DFT results

LAK with a full core hole on r²SCAN geometries predicts that the O atom (of those within 4 Å) whose 1s level changes most at an O vacancy (charge 0) in InGaZnO4 in the amorphous state (remark: such values missed their lab check; a learned potential made the glass; some sites may ionize in a larger cell; some sites include a lasting rearrangement of the glass) has an O K-edge onset for O bonded to 1 In + 1 Ga + 2 Zn (σ = 0.25 Mb, 1 eV broadening, calibrated to expt. ZnO peak, avg. of 5 sites) of 531.98 eV, a mean O K-edge absorption threshold energy over the 4 sites coordinated to 1 In and 3 Zn (defined at 0.25 Mb, 1 eV broadening, energy axis calibrated on the measured ZnO peak) of 531.57 eV, an O K-edge XAS centroid (528–548 eV, 1 eV broadening, calibrated to the measured ZnO peak, averaged over 64 sites) of 538.48 eV, a centre of gravity of the oxygen K-edge X-ray absorption from 528 to 548 eV, with 1 eV broadening and the energy scale set by the measured ZnO peak, smallest of 64 site values of 537.88 eV, an O K-edge NEXAFS centroid position over 528–548 eV, highest among 64 sites, after broadening by 1 eV and aligning to the peak measured for ZnO of 538.84 eV and a 1σ spread of the O K-edge absorption centroid over 64 sites of 0.21 eV.